Simulation summary

DFT-r2SCAN run on Y8GeP3Se4 [R-3m, #166] finished: incompressibility = 82 GPa
DFT-HSE06 run on MnGeF4 [Pmn21, #31] finished: max abs(m) in Mn atomic spheres = 4.21 Bohr magnetons
r2SCAN+rVV10 run on Ba2NiPaS5 [Cmc21, #36] finished: heat of formation = -1.88 eV/atom
r2SCAN+rVV10 run on C16H10Br2F4N2 [P-1, #2] finished: energy offset between the first and second valence bands = 0.03 eV
DFT-r2SCAN run on Mn2Ni3P [R-3m] finished: imaginary dielectric function ε2 (interband only) at 0.5 eV = 48, imaginary dielectric function ε2 (interband only) at 0.75 eV = 37, imaginary dielectric function ε2 (interband only) at 1 eV = 51, imaginary dielectric function ε2 (interband only) at 1.25 eV = 36, imaginary dielectric function ε2 (interband only) at 1.5 eV = 28, imaginary dielectric function ε2 (interband only) at 2 eV = 24
DFT-r2SCAN run on CrNi5Cu2 [I4/mmm] finished: volume per atom = 10.9 Å^3/atom
HSE06+SOC run on GeAs2Te4 [R-3m, #166] finished: maximum hole effective mass over all directions = 0.16 mₑ, effective hole mass for density of states calculations = 0.48 mₑ, Nv at 300 K = 8.3e+18 cm^-3
r2SCAN+U+rVV10 run on CsBiCuCl6 [C2, #5] finished: minimum Cu–Cl interatomic distance = 2.29 angstrom, minimum Bi–Cl interatomic distance = 2.63 angstrom, minimum Cs–Cl interatomic distance = 3.40 angstrom